Computed values

| crystal | space group | case | method | remark | result |
|---|---|---|---|---|---|
| vacant O site with 2 hydrogen atoms introduced, located close to where amorphous Al2O3 meets the (001) face of bixbyite In2O3 | - | 0.1 Å into the amorphous Al2O3 from interface 1 | DFT-r2SCAN | one site in one model; a nearby site is lower; a lower state of another sort isn't counted; a lower structure may be missing; the passivant doesn't stay bonded at the defect; its depth differs with its charge; not checked against measurements | binding energy of 2 H relative to free atoms (positive = bound), in charge state +2 before and after 5.36 eV |
| reaction 4 Al(C2H5)3(g) + TiCl4(g) → Ti(s) + 4 Al(C2H5)2Cl(g) + 4 C2H4(g) + 2 H2(g) | - | - | r2SCAN+rVV10//rev-vdW-DF2 | this method missed its lab check, putting depositions too far uphill | reaction energy from total electronic energies 4.04 eV; Gibbs free energy of reaction at 200 °C and 1 bar partial pressure of each gas 0.22 eV; Gibbs free energy of reaction at 300 °C and 1 bar partial pressure of each gas -0.46 eV; Gibbs free energy of reaction at 400 °C and 1 bar partial pressure of each gas -1.14 eV |
| gaseous ZnCl(iPr-amd) | - | name: chloro(N,N'-diisopropylacetamidinato)zinc | binary-encounter-Bethe (BEB) theory on Hartree-Fock orbitals with an ωB97M-V threshold | not checked against measurements | electron-impact total ionization cross section (TICS) at 8 eV 0.0320 Å²; electron-impact total ionization cross section (TICS) at 10 eV 0.405 Å²; electron-impact total ionization cross section (TICS) at 12 eV 0.944 Å²; electron-impact total ionization cross section (TICS) at 15 eV 3.24 Å²; electron-impact total ionization cross section (TICS) at 20 eV 9.23 Å²; electron-impact total ionization cross section (TICS) at 30 eV 18.5 Å² |
| gas-phase electron-impact dissociative ionization SiCl3(OCH2CF3) + e⁻ → SiCl2(OCH2CF3)⁺ (rearranged) + Cl + 2e⁻ | - | - | PBE0-D3(BJ)//ωB97X-D3(BJ) | not checked against measurements | thermochemical threshold at 0 K 11.45 eV |
| wurtzite GaN | P63mc | interstitial F, charge -1, atom: F with 6 Ga at 1.98 to 2.56 Å and 6 N at 2.31 to 2.43 Å, part of the defect | HSE06 ΔSCF on r2SCAN geometries | such values missed their lab check, which had only other elements | F 1s BE shift referenced to the fluorine-on-nitrogen defect with charge +2 -3.66 eV |
| single Rh atom on S-deficient freestanding monolayer 1T-HfS2, one S atom removed from the top surface | - | - | HSE06+rVV10 on r2SCAN+rVV10 geometries | the same calculation in r2SCAN+rVV10 missed its lab check; may not be converged | binding energy at the most stable site, relative to the free atom (positive = bound) 5.15 eV; transition-state energy for penetration relative to the free atom -3.79 eV; energy of the lowest-energy site referenced to the adatom on the pristine sheet -1.21 eV; energy of the penetration transition state referenced to the adatom on the pristine sheet 0.15 eV |
| amorphous InGaZnO4 of low density (5.53 g/cm³) | - | O atom (bonded to 2 Ga and 1 Zn at 1.86 to 2.20 Å), defect-free, quenched sample 4 | HSE06 on r2SCAN geometries | such values missed their lab check; a learned potential made the glass | ¹⁷O quadrupole coupling constant (C_Q) 6.63 MHz |
| otherwise H-passivated Si(001)-2×1 surface | - | reaction Cl* + H* → HCl(g) (recombinative desorption) at facing atoms of two dimer rows (Si-Cl and Ge-H), 2.36 nm² cell | r2SCAN+rVV10 | a state with two lone dangling bonds may have a lower, spin-polarized form | ΔE_ZPE of the reaction, with the products at infinite separation -0.07 eV |
| silica (SiO2) | P3121, no. 152 | α-quartz structure, in compression along [0001], other stresses relaxed | DFT-r2SCAN | past the first instability in r2SCAN | interatomic distance of the most elongated Si-O neighbor pair at 14% strain in compression 1.607 Å; interatomic distance of the most elongated Si-O neighbor pair at 16% strain in compression 1.607 Å; interatomic distance of the most elongated Si-O neighbor pair at 18% strain in compression 1.607 Å; interatomic distance of the most elongated Si-O neighbor pair at 19% strain in compression 1.607 Å; interatomic distance of the most elongated Si-O neighbor pair at 20% strain in compression 1.608 Å; interatomic distance of the most elongated Si-O neighbor pair at 22% strain in compression 1.609 Å |
| O-site N dopant in amorphous InGaZnO (In/Ga/Zn = 4/2/3) | - | charge 0, with N bonded to Ga at 1.89 Å, In at 2.12 Å, In at 2.16 Å | DFT-r2SCAN | a learned potential made the glass | net Bader charge of that nitrogen atom -1.16 e |
| atomic H adsorbed on Ru(0001) precovered with 13.8 H per nm² | - | 1.02 nm² cell | r2SCAN+rVV10//rev-vdW-DF2 | the same calculation in rev-vdW-DF2 missed its lab check on clean surfaces | formation energy referenced to gas-phase H2 -0.60 eV; shift in adsorption energy vs. the clean surface (positive if weaker) 0.13 eV |
| dinickel silicide (Ni2Si) | Pnma, no. 62 | vacancy-mediated Ni self-diffusion jump, 2.54 Å jump with fractional vector -0.29, -0.5, 0.15, from the 4c Ni site whose nearest neighbor is Si at 2.32 Å to the 4c Ni site whose nearest neighbor is Si at 2.29 Å | DFT-r2SCAN | not checked against measurements | activation barrier for the jump 0.98 eV; reverse migration barrier 0.97 eV |
| baddeleyite-type hafnia | - | substitutional silicon impurity at the hafnium site (SiHf), charge +1, spin 1/2, about C1 symmetry, nucleus: Hf with 7 O at 2.02 to 2.39 Å, 2.07 Å from the atom with the most spin | PBEsol on HSE06 geometries | the isotropic part lacks core polarization | isotropic component of the ¹⁷⁷Hf hyperfine tensor -15.6 MHz; b(¹⁷⁷Hf) in A∥ = a + 2b -0.63 MHz |
| amorphous InGaZnO_x (In/Ga/Zn molar ratio 2/1/2) | - | O atom (bonded to 1 In, 1 Ga and 1 Zn; 3.20 Å from the defect) at an O vacancy holding one H (charge +1; as H on metal; the missing O was bonded to 2 Ga and 1 Zn; nearest metals Ga at 1.8 Å, Zn at 2.1 Å, Ga at 2.3 Å, Zn at 2.9 Å and In at 3.2 Å) | DFT-r2SCAN | not checked against measurements; a learned potential made the glass; without the cell's charged background, about 0.2 eV higher per unit of positive charge; with the core hole its sign may differ | initial-state chemical shift of the O 1s binding energy from its mean in the defect-free film -0.13 eV; initial-state ΔBE(O 1s) vs. the same atom without the defect 0.05 eV |
| zircon-type ZrSiO4 | - | sodium at an interstitial site (Na_{i}) | DD-RSH-CAM | a lower state may be missing; the carriers may be the host's own; this method missed its lab check on levels | PL band width W(300 K) for hole capture by the 0 state 0.71 eV |
| amorphous MoO3 with 4.1 OH per nm² (a model of molybdenum's native oxide), carrying the product of O-H* + MoO2Cl2 → O-MoO2Cl* + HCl | - | reaction MoO2Cl* + H2 → MoHOCl(OH)*, 1.46 nm² cell | ωB97M-V//r2SCAN+rVV10 | not checked against measurements; one patch of a glass that a learned potential made; the precursor's own reaction is doubtful | energy of the transition state with respect to the separated reactants 1.53 eV; energy change of reaction from isolated reactants to adsorbed products 0.07 eV |
| Ir(111)-(2×2)-O (θ = 1/4, fcc sites) | - | Co atom (in C6H5CoO; bonded to 6 C, and to 2 Ir of the surface) of reacted CoCp(CO)2 (split into C6H5CoO (on Ir) and CO (on Ir)), coverage 0.98 per nm² | r2SCAN ΔSCF on r2SCAN+rVV10 geometries | its lab check passed, but had no case like this; its calibration, in a metal, may not carry over; other products may be lower; less sure for a transition metal in a compound | Co 2p3/2 core-level binding energy (CLBE, Fermi-level reference, aligned to one measured peak) 778.89 eV |
| Co(acac) adsorbed on Co(0001) | - | acac: acetylacetonate | rev-vdW-DF2 | - | total net Bader charge summed over the adsorbate atoms -0.73 e; adsorbate-induced work function change, one adsorbate per 0.85 nm² -0.82 eV; highest adsorbate normal-mode frequency (harmonic approximation) 3081 cm-1 |
| perovskite SrTiO3 | - | (001) film at -2% biaxial strain, space group I4cm, pseudocubic axes a ≤ b | DFT (LDA) | not checked against measurements; omits the quantum motion that keeps real SrTiO3 non-polar | average polar displacement of Ti along a 0.000 Å; avg. Ti polar shift ∥ b 0.000 Å; average polar shift of Ti in the c direction 0.079 Å |
| HfO2 on Ga-terminated GaAs(001) | - | Hf atom (bonded to 7 O at 2.05 to 2.38 Å and 1 H at 2.43 Å; 2.3 Å into the amorphous HfO2 from the interface) in a stack | r2SCAN ΔSCF on HSE06 geometries | atoms' shifts narrowly missed their lab check; one small model of the interface; the frozen core made Hf's shifts 21% too large in test molecules | core-level shift (CLS) of Hf 4f from its mean binding energy at interior sites of the amorphous HfO2 -0.12 eV |
| amorphous GaZnO_x (Ga/Zn = 2/1) | - | O atom (bonded to 2 Ga and 1 Zn; 1.91 Å from the defect) at interstitial H (charge -1; as a hydroxyl; nearest metals Ga at 2.5 Å, Ga at 2.5 Å, Zn at 2.9 Å, Ga at 3.0 Å and Ga at 3.2 Å) | LAK on r2SCAN geometries | such values missed their lab check; a learned potential made the glass; metals trap two of the electrons, and in HSE06 such forms are almost never as stable as charge +1; includes a lasting rearrangement of the glass | ¹⁷O quadrupole coupling constant (C_Q) 3.60 MHz |
| the gas-phase ion-pair formation e⁻ + SiCl(OMe) → Si(OMe)⁺ + Cl⁻ + e⁻ | - | - | B2GP-PLYP-D3(BJ)//ωB97X-D3(BJ) | not checked against measurements | thermochemical threshold at 0 K 7.23 eV |
| gas-phase dissociative ionization e⁻ + Re(O)Me → ReMe⁺ + O + 2 e⁻ | - | - | CCSD(T)//ωB97X-D3(BJ) | not checked against measurements; a large triples correction; includes a large, rough spin-orbit shift | thermochemical threshold at 0 K 13.54 eV |
| reaction MoO* → Mo* + O* on Mo/N-terminated β-Mo2N(001) | - | - | RPBE//rev-vdW-DF2 | the saddle has no imaginary mode on a rigid slab | activation energy from the adsorbed reactant 1.20 eV |